Computed values

## trigonal Pt3GeBi5 [P31m, no. 157], (0001)-oriented surface
RPA, on RPBE's structures results
OH adsorption energy (RPA): -0.22 eV
RPA adsorption energy of O: 0.77 eV
ΔE_O* − ΔE_OH* at the RPA level: 0.99 eV